Simulation summary

Q: What does PET-OMat-S (machine-learned potential) give for tetragonal Pd-Au-Sn compound PdAuSn₄ (P4/mmm)?
A: The lowest ω_opt(Γ) (< 0 if imaginary) is 27.20 cm-1.

Q: What does PBEsol give for monoclinic Mg₂CdGeO₄ (Cm)?
A: The formation energy from the elements is -1.7 eV per atom.

Q: What does PBEsol give for rhombohedral Mg₂Zn₅S₅Se₂ (R3m)?
A: The orientationally averaged effective hole mass (harmonic average) is 0.404 m_e.

Q: What does PBEsol+SOC give for monoclinic sodium lithium molybdenum oxide Na₂Li₂MoO₄ (C2/m)?
A: The magnetic moment per atom is 0.2 μB/atom.

Task: estimate the revTPSS result for tetragonal niobium zirconium carbide Nb₄ZrC₄ (I4/m) (remark: doubtful: it includes the strain energy of another functional's geometry).
Answer: formation energy from the elements -0.8 eV per atom

Task: estimate the rVV10 result for cubic carbon diselenide (Pa3̄) (pressurized to 2 GPa).
Answer: enthalpy difference with respect to the P42/mnm structure -17.27 meV atom⁻¹

Q: What does r2SCAN give for In2B2NAs3 (Amm2) (at 3 GPa)?
A: The cell volume per atom is 17 Å³ per atom.

Task: estimate the PBEsol+D3(BJ) result for rhombohedral CdBeSeTe (R3m).
Answer: theoretical smallest direct gap 0.461 eV

Task: estimate the LAK result for monoclinic tin mercury sulfide SnHg₅S₆ (P2/m) (remark: doubtful: it includes the strain energy of another functional's geometry).
Answer: formation energy from the elements 0.0 eV per atom

Task: estimate the evGW0@r2SCAN result for monoclinic AgCNS (+3% axial strain along [100] at fixed cross-section).
Answer: theoretical smallest direct gap 4.202 eV

Task: estimate the PBEsol result for orthorhombic Co-Ag-Cu compound Co₂Ag₃Cu₃ (Amm2) (+4.5% shear, axes [010] and [001]).
Answer: magnetic moment per atom 0.4 μB/atom

Q: What does r2SCAN give for tetragonal MgCdRh₈Zn₄Si₂ (I4/mmm)?
A: The bulk modulus K is 192 GPa.

Task: estimate the rVV10 result for triclinic C₅H₁₂Cl₂N₄OZn (P1̄) (pressurized to 6 GPa).
Answer: lowest ω_opt(Γ) (< 0 if imaginary) 42.90 cm-1

Task: estimate the r2SCAN result for hexagonal gallium(III) phosphate (P6₂22).
Answer: conduction-band effective mass 0.50 m_e

Q: What does r2SCAN give for orthorhombic MgAg₂TeSe₄ (Imma)?
A: The cell volume per atom is 22 Å³ per atom.

Task: estimate the PET-OMat-S (machine-learned potential) result for trigonal InAlPBi (P3m1).
Answer: lowest ω_opt(Γ) (< 0 if imaginary) 44.56 cm-1